With r2SCAN, we obtain for Mn5Fe3Co4Sn2Si2 (I-42m) (remark: doubtful: it includes the strain energy of another functional's geometry) a ΔE_mix vs. P-4m2 Mn4Co2SnSi and P-4m2 Fe4Co2SnSi of 6.122 meV/atom.